vdW-DF gives a substitutional Y impurity at the La site in La3HfBi5 in P6_3/mcm (1 in 12) (remark: doubtful: it includes the strain energy of another functional's geometry) a substitution energy of 0.60 eV.
DFT (r2SCAN) gives Cl substituting for O (next to 1 Hf and 1 Zr) in Ba3Hf2ZrO9 in P-3m1 (1 in 18) (remark: doubtful) a substitution energy of 4.53 eV.